DFT results

Al6 Co5 Ni1 (Cmmm), in the Ru5NiAl6 lattice by r2SCAN meta-GGA → total magnetic moment per atom 0.26 Bohr magnetons per atom
ScSiTe3 (P-31m) by rVV10 → lowest ω_opt(Γ) (< 0 if imaginary) 54.11 cm⁻¹
As4 Hf2 Pd1 (P-4m2), +2.25% [110]/[001] shear strain by r2SCAN meta-GGA → mean nearest-neighbour distance 2.607 Å, min. Pd–1NN distance 2.462 Å, d_max from Pd to its first coordination shell 2.473 Å
Ir3Pt4Cu (P4/mmm) by DFT (PBEsol) → calculated band-gap energy 0.00 eV
C7H3ClN2O2 (P-1), +2.25% isotropic strain within the (001) plane by DD-RSH-CAM → calculated smallest direct gap 5.878 eV
orthorhombic Mo2C, +0.5% isotropic strain within the (100) plane by DFT (PBEsol) → calculated band-gap energy 0.00 eV [experiment: unstrained Mo2C (alpha-Mo2C, orthorhombic, Pbcn): band gap = 0 eV (a metal, no gap)]
S4 Ta1 V1 (P2/c) by DFT (PBEsol) → Hill-averaged shear modulus GH 61.21 GPa, E_VRH 149.7 GPa, Poisson's ratio from the Hill-averaged bulk and shear moduli 0.223, polycrystalline longitudinal sound velocity 5.472 km s⁻¹, S-wave velocity of the polycrystalline material 3.269 km s⁻¹, Debye temperature from elastic constants 415.6 K
Ag1 Bi1 Cu1 F8 (Cm), -2.25% [100] uniaxial strain by HSE06 hybrid DFT → maximum atom-resolved spin moment 0.810 μ_B
Al1 P1 Ru3 Y1 (P-6m2) by DFT (PBEsol) → crystallographic density Dx 7.853 g/cm³, mean nearest-neighbour distance 2.525 Å, length of lattice vector a 5.498 Å, lattice parameter c 3.635 Å, ⟨d⟩ from the P site to its 6 NNs 2.383 Å
Hf2 O1 (P-3m1) by WC → mean atomic volume 15.1 Å3/atom
ScGa3C3 (P63/mmc) by PET-OMat-S (machine-learned potential) (remark: without LO-TO splitting) → top zone-centre optical mode 658 cm⁻¹
Ag2 Cu4 In3 Pd1 Sn2 (Pm) by r2SCAN meta-GGA → density of states N(E) averaged over approximately EF ± 0.4 eV 0.341 states/eV per atom
Ba2SrCaTe4 (P2/m) by DFT (PBEsol) → S-wave velocity of the polycrystalline material 1.986 km s⁻¹, Debye temperature from elastic constants 196.1 K
MgZnHg2Te4 (I-42m), +2% biaxial strain in the (001) plane by r2SCAN meta-GGA → mean atomic volume 33.6 Å3/atom
Co2 Li1 Zr2 (Immm), -2% [010] uniaxial strain by r2SCAN meta-GGA → length of lattice vector a 4.121 Å, lattice parameter b 5.160 Å, lattice parameter c 7.285 Å, crystallographic density Dx 6.588 g/cm³, mean nearest-neighbour distance 2.418 Å, min. Zr–1NN distance 2.554 Å
Pb3CdS2Se2 (R3m), -1.5% biaxial strain in the (11-20) plane by DFT (PBEsol) → mean atomic volume 25.1 Å3/atom
Mn1 Ni6 Pd5 (Pmm2) by vdW-DF2 → total magnetic moment per atom 0.71 Bohr magnetons per atom
Ca2 Cu1 O8 Pb1 Si2 (P-3m1), in the BaCa2CuSi2O8 lattice by DFT (PBEsol) → reflectivity at 589 nm 13.53 %, optical constant n at 589 nm 2.146, k at 589 nm 0.174, optical constant n at 193 nm 2.055, k at 193 nm 1.347
ordered Ca0.5Ba0.5TiO3 (P4mm) by optB88-vdW → calculated band-gap energy 1.77 eV
Al2 Pt2 Zn1 (P-3m1), P = 8 GPa by HSE06 hybrid DFT → bulk elastic modulus 194 GPa
Gd3 In1 O1 (Pm-3m) by DFT (PBEsol) → mean atomic volume 21.8 Å3/atom
Hf2 N4 Zr3 (P-3m1) by r2SCAN-L (remark: doubtful: the average over energy may be far from the value at the Fermi level itself, and can even change the other way) → density of states N(E) averaged over approximately EF ± 0.2 eV 0.406 states/eV per atom
Al1 Cl6 Sb1 (C2/m), +1% isotropic strain within the (010) plane by PBEsol+D3 → calculated band-gap energy 3.47 eV
WC-type RuB, +0.8% [11-20] uniaxial strain by OFR2 → density of states N(E) averaged over approximately EF ± 0.2 eV 0.280 states/eV per atom, Fermi velocity averaged over the Fermi surface 6.568 10⁵ m/s, energy relative to the unstrained structure 0.890 meV/atom, uniaxial stress σ (positive in tension) 3.582 GPa